Computed values

MgPdInSn (space group P3m1, trigonal) / r²SCAN / cell volume per atom: 22.9 Å³/atom